r2SCAN ΔSCF on r2SCAN+rVV10 geometries gives a surface Hf atom (bonded to 4 O and 2 H; 0.8 Å below the adsorbate-free surface's top heavy atom) beside reacted Si2H6 (split into H5Si2 (on Hf and O) and H (on Hf)) on clean monoclinic HfO2(001) surface (surface concentration Γ = 0.95 nm⁻²) (remark: its lab check passed, but had no case like this; the surface is metastable, as it has a lower form; other products may be lower; less sure for a transition metal in a compound) a core-level Hf 4f7/2 binding-energy shift (relative to the substrate's own line) of -0.18 eV, an initial-state part of the Hf 4f7/2 shift (relative to the substrate's own line) of -0.24 eV and a final-state (screening) part of the Hf 4f7/2 shift (relative to the substrate's own line) of 0.06 eV.